Calculated properties

According to HSE06, ordered In₀.₈Al₀.₂Sb (No. 44) (remark: doubtful: it includes the strain energy of another functional's geometry) has a formation enthalpy of -0.24 eV per atom.
According to HSE06, TaMoRuPt (No. 47) (remark: doubtful: it includes the strain energy of another functional's geometry) has a formation enthalpy of -0.43 eV per atom.
According to PBEsol, Zn₇S₂Te₅ (No. 160) has a formation enthalpy of -0.46 eV per atom.
According to rVV10, ZnPI (No. 63) has a formation enthalpy of -0.51 eV per atom.
According to PET-OMat-S (machine-learned potential), WNb₂CN₂ (No. 38) has a formation enthalpy of -0.74 eV per atom.
At the MACE-MPA-0 (machine-learned potential) level, Hf₂Ru (No. 164) shows a formation enthalpy of -0.37 eV per atom.
At the PBEsol level, Ag₂B (No. 164) shows a formation enthalpy of 0.26 eV per atom.
At the OFR2 level, Y₄Al₂O (No. 139) (remark: doubtful: it includes the strain energy of another functional's geometry) shows a formation enthalpy of -1.10 eV per atom.
At the SCAN level, ordered RhZn₀.₅Mg₀.₅ (No. 123) shows a formation enthalpy of -0.45 eV per atom.
At the PBEsol level, LaAgZnGa₂ (No. 119) shows a formation enthalpy of -0.50 eV per atom.
At the LDA level, chalcopyrite MgSiAs2 (I-42d) shows a formation enthalpy of -0.30 eV per atom.
At the LAK level, Y6Al2O (Fm-3m) shows a formation enthalpy of -0.86 eV per atom.
According to r2SCAN, BaSrMgSb₂ (No. 36) has a formation enthalpy of -1.17 eV per atom.
According to r2SCAN, ordered Ga₀.₄Al₀.₆P₀.₆As₀.₄ (No. 44) has a formation enthalpy of -0.61 eV per atom.
According to MACE-MPA-0 (machine-learned potential), LiZnPS₄ (No. 82) has a formation enthalpy of -0.67 eV per atom.
At the MACE-MPA-0 (machine-learned potential) level, Lu4PAsBiSb (P2/m) shows a formation enthalpy of -1.18 eV per atom.